Zn3S2Se [P21] / GGA-PBEsol / length of lattice vector a 5.455 angstrom / lattice parameter b 5.453 angstrom / lattice constant c 8.610 angstrom